Crystal, Symmetry, System, Functional, Remark, Result
intermetallic Ir7Rh3(1 0 0) surface, C2/m, film thickness 13.5 Å, PBEsol, -, surface energy γ 3.13 J/m^2
intermetallic Ru4Rh3(0001) surface, P6_3/m, film thickness 8.5 Å, r2SCAN, -, calculated bandgap energy 0.00 eV
quaternary Heusler CrFeCoGe, F-43m, -, PBEsol, -, atomic volume 11.2 Å³/atom
titanium manganese oxide (TiMnO4), I-4m2, "vanadium incorporated on the manganese sublattice, 1 of 5 replaced", PBEsol+DMFT, -, largest persistent d-electron local moment in the paramagnet 2.964 μB; highest instantaneous on-site magnetic moment of the d electrons 3.160 μB
intermetallic VCrFe(1 0 0) surface, P4/nmm, film thickness 5.7 Å, PBEsol, doubtful, surface energy γ 3.48 J/m^2
Zn3V2O8, Cmce, "Te substituting for V, 1 in 4", PBEsol+SOC, -, total spin moment ms of the cell 1 μB; largest atomic spin magnetic moment 0.257 μB; largest orbital moment magnitude on any atom 0.003 μB
ScInAl, P-6m2, -, N12, -, atomic volume 20.0 Å³/atom
magnesium lanthanum niobium oxide (MgLa2NbO6), R-3, -, r2SCAN, -, formation energy -3.30 eV atom⁻¹
strontium tantalum aluminum oxide (Sr3TaAl2O9), P-3m1, "hafnium incorporated on the strontium sublattice (Hf(Sr)) (site 2 of 2), 1 of 9 replaced", HSE06, -, ΔE_sub -4.86 eV
hexagonal perovskite barium nickelate, -, "scandium incorporated on the barium sublattice (Sc(Ba)), 1 of 6 replaced", BEEF-vdW, doubtful: it includes the strain energy of another functional's geometry, ΔE_sub 0.04 eV
ordered Sc5Sb1.5As1.5, P-62m, "tin incorporated on the arsenic sublattice (Sn(As)), 1 of 6 replaced", HSE06, -, ΔE_sub 1.01 eV
L10 AuCu, -, "lead incorporated on the gold sublattice (Pb(Au)), 1 of 16 replaced", PBEsol, doubtful: two programs disagree under PBEsol, ΔE_sub 0.99 eV
yttrium gallium nitride (YGaN2), P3m1, -, PBEsol, -, lowest zone-centre optic mode frequency (negative when imaginary) 119.1 cm^-1
lithium silver bismuth selenide (LiAgBi2Se4), P2/m, "neutral silver on the bismuth site (Ag(Bi)) (site 1 of 2), 32-atom cell, chemical potentials of the pure elements", rMS-RPBEl, doubtful: it includes the strain energy of another functional's geometry, formation energy 1.25 eV
nickel aluminum oxide spinel, -, -, LDA, -, density of states N(E) averaged over approximately EF ± 0.4 eV 0.451 states/eV per atom; spin polarisation near the Fermi level -99.64 %; largest atomic spin magnetic moment 1.583 μB
Hg3S2Te, Cc, -, PBEsol, without LO-TO splitting, highest Γ-point phonon frequency 267 cm^-1